* bare molybdenum(110), reaction MoO2Cl2 → MoO2Cl* + Cl* at a full inhibitor layer of 1,2,4-triazole (bound by triazole → C2H3N3*; 2.6 per nm²), 1.54 nm² supercell, gas pressure 10 Pa: transition-state theory on r2SCAN+rVV10 (remark: not checked against measurements; the product can fall back, so it assumes a further step that takes 1 s; with estimated vibrations) log10 of the site-normalized net reaction rate in s⁻¹ at 250 °C, with competing channels neglected -0.3, log10 of the site-normalized net reaction rate in s⁻¹ at 400 °C, with competing channels neglected 1.1, log10 of the site-normalized net reaction rate in s⁻¹ at 550 °C, with competing channels neglected 0.9